hybrid DFT (HSE06) predicts that the (0 1 0) facet of IrNb<sub>8</sub> in Fmmm (9.7 Å film) (remark: doubtful: it includes the strain energy of another functional's geometry) has a surface energy of 2.86 J/m2.
r²SCAN+SOC predicts that the (110) surface of NbW2Mo4 in Fmmm (3.9 Å film) (remark: doubtful: it includes the strain energy of another functional's geometry) has a surface energy of 3.22 J/m2.
MACE-MPA-0 (machine-learned potential) predicts that the (11-20) facet of Ca<sub>2</sub>CuNi in R3m (8.1 Å film) has a surface energy of 0.69 J/m2.
HISS predicts that the (11-20) surface of Rb2LiRhH6 in P-3m1 (11.8 Å film) (remark: doubtful: it includes the strain energy of another functional's geometry) has a surface energy of 0.33 J/m2.
DFT (r2SCAN) predicts that the (1 0 1) facet of AlMn<sub>3</sub>V<sub>2</sub> in P4/mmm (8.2 Å film) (remark: doubtful) has a surface energy of 2.18 J/m2.
r²SCAN+SOC gives the (110) surface of Ta3Nb2W5 in P2/m (4.7 Å film) (remark: doubtful: it includes the strain energy of another functional's geometry) a surface energy of 3.33 J/m2.
DFT-PBEsol gives the (1 1 0) facet of Ba<sub>2</sub>MgO<sub>6</sub>Se in Fm-3m (5.6 Å film) a surface energy of 1.14 J/m2.
rev-vdW-DF2 gives the (1 1 0) facet of BaCa<sub>3</sub>Se<sub>4</sub> in P4/mmm (15.3 Å film) (remark: doubtful: it includes the strain energy of another functional's geometry) a surface energy of 0.39 J/m2.